Calculated properties

According to DFT (PBE), Ho3Sc3MnP4 in P63mc has a V/N of 20 Å³ per atom.
At the DFT (PBE) level, tetragonal ZrO2 shows a ρ of 5.960 g/cm³, a mean nearest-neighbour distance of 2.072 angstrom, a lattice parameter a of 3.611 angstrom, a lattice constant c of 5.266 angstrom and a d_min(Zr–any atom) of 2.072 angstrom. Experiment gives it a density of 6.1 g/cm³ (tetragonal, theoretical density) and a = 5.11 Å (tetragonal, face-centred fluorite-type cell).